DFT (LDA) predicts that LuRhAu₂ intermetallic (P4/mmm) (on the lattice of ScRhAu2) has a mean density of states in a window of roughly ±0.2 eV centred on E_F of 0.135 states/eV per atom.

MS0 gives Mg2La3Ag (P4/mmm) a mean density of states in a window of roughly ±0.2 eV centred on E_F of 0.892 states/eV per atom.